DFT results

With DFT-PBEsol, we obtain for CoZnSn2 (space group P-3m1) a calculated density of 8.17 g/cm³ and a density of states at the Fermi energy of 0.54 per eV per atom.
Calculations on MnF2 (space group P42/nmc) with r2SCAN+U yield a calculated density of 4.39 g/cm³. When MnF2 (tetragonal, P42/mnm) is measured, the density is 3.98 g/cm³ (298 K).